compound; space group; case; theory; density of electronic states g(E) within roughly 0.2 eV on either side of the Fermi level [states/eV per atom]; E_strained − E_unstrained [meV per atom]; mean in-plane stress (negative in compression) [GPa]
Nb3B4; Immm; -2.4% biaxial strain in the (100) plane; HISS; 0.220; 27.04; -18.46